First-principles data

| crystal | symmetry | theory | result | lab value |
|---|---|---|---|---|
| LiYZrO4 | Cmc21 | DFT (r2SCAN) | mass per unit volume 5.03 g/cm^3; crystal binding energy relative to isolated atoms 6.62 eV atom⁻¹ | - |
| BaB2Se4 | I4/m | DFT (r2SCAN) | mass per unit volume 4.68 g/cm^3; energy relative to the most stable decomposition products 56 meV per atom; crystal binding energy relative to isolated atoms 4.32 eV atom⁻¹ | - |
| MoReFeB2 | Cmmm | DFT (r2SCAN) | mass per unit volume 11.55 g/cm^3; crystal binding energy relative to isolated atoms 6.39 eV atom⁻¹; N(E_F) 0.372 per eV per atom | - |
| beta-tantalum oxynitride | P21/c | DFT-PBE | mass per unit volume 10.75 g/cm^3; energy relative to the most stable decomposition products -18 meV per atom; crystal binding energy relative to isolated atoms 7.42 eV atom⁻¹ | - |
| LiMnP | P4222 | r2SCAN+rVV10 | mass per unit volume 3.23 g/cm^3; energy relative to the most stable decomposition products 30 meV per atom; crystal binding energy relative to isolated atoms 3.60 eV atom⁻¹ | LiMnP (LiMnP type, P4/nmm): density = 3.05 g/cm³ (measured density) |
| Np2In5Ga | Pbam | DFT (r2SCAN) | mass per unit volume 9.52 g/cm^3; energy relative to the most stable decomposition products -4 meV per atom; crystal binding energy relative to isolated atoms 3.35 eV atom⁻¹; N(E_F) 0.51 per eV per atom | - |
| LiFe(AsO4)(OH) | P-1 | r2SCAN+rVV10 | mass per unit volume 3.94 g/cm^3; energy relative to the most stable decomposition products -6 meV per atom; crystal binding energy relative to isolated atoms 4.56 eV atom⁻¹ | - |
| LiCd2InSe4 | Pc | r2SCAN+rVV10 | mass per unit volume 5.08 g/cm^3; crystal binding energy relative to isolated atoms 3.09 eV atom⁻¹ | - |
| lithium metaborate | P3121 | DFT (r2SCAN) | mass per unit volume 2.94 g/cm^3; crystal binding energy relative to isolated atoms 5.79 eV atom⁻¹ | LiBO2 (P21/c): density = 2.18 g/cm³ |
| CsNa3(N3)4 | C2/m | DFT (r2SCAN) | mass per unit volume 2.32 g/cm^3; energy relative to the most stable decomposition products 42 meV per atom; crystal binding energy relative to isolated atoms 3.94 eV atom⁻¹ | - |
| TiV2Mn | F-43m | DFT-PBE | mass per unit volume 6.36 g/cm^3; energy relative to the most stable decomposition products 76 meV per atom; crystal binding energy relative to isolated atoms 5.05 eV atom⁻¹; N(E_F) 1.26 per eV per atom | - |
| Sr2ScF7 | P21/c | DFT (r2SCAN) | mass per unit volume 4.31 g/cm^3; energy relative to the most stable decomposition products -28 meV per atom; crystal binding energy relative to isolated atoms 5.65 eV atom⁻¹ | - |